DFT results

compound  symmetry  case  functional  remark  result
GaN  -  P in an interstitial position, in the lowest form on its migration path  DFT-PBEsol  not checked against measurements  lowest principal elastic dipole moment at charge +3 and E_F = E_v (positive sign: defect expands the lattice) 21.7 eV; intermediate principal value of the elastic dipole tensor (positive = expansive) for charge state +3, Fermi level at the VBM 21.7 eV; highest elastic dipole principal value for the defect with charge +3, Fermi level at the top of the valence band (expansion positive) 26.6 eV
monoclinic HfO₂  -  substitutional Au impurity at the Hf site, in its lowest form at each charge  DD-r2SCAN  the supercell may bias an open shell's anisotropy; not checked against measurements  lowest principal elastic dipole moment at charge +2 and E_F = E_v (positive sign: defect expands the lattice) -9.2 eV; intermediate principal value of the elastic dipole tensor (positive = expansive) for charge state +2, Fermi level at the VBM 4.3 eV; highest elastic dipole principal value for the defect with charge +2, Fermi level at the top of the valence band (expansion positive) 5.4 eV
C  Fd-3m  interstitial Cl, in the lowest form on its migration path  DFT-PBEsol  the same calculation in r2SCAN missed its lab check  lowest principal elastic dipole moment at charge -1 and E_F = E_v (positive sign: defect expands the lattice) 16.8 eV; intermediate principal value of the elastic dipole tensor (positive = expansive) for charge state -1, Fermi level at the VBM 67.6 eV; highest elastic dipole principal value for the defect with charge -1, Fermi level at the top of the valence band (expansion positive) 68.6 eV
4H-SiC  -  Mo in an interstitial position, in the lowest form on its migration path  DFT-PBEsol  a rival form or path lies close; the supercell may bias an open shell's anisotropy; not checked against measurements  lowest principal elastic dipole moment at charge +1 and E_F = E_v (positive sign: defect expands the lattice) 8.6 eV; intermediate principal value of the elastic dipole tensor (positive = expansive) for charge state +1, Fermi level at the VBM 25.5 eV; highest elastic dipole principal value for the defect with charge +1, Fermi level at the top of the valence band (expansion positive) 25.5 eV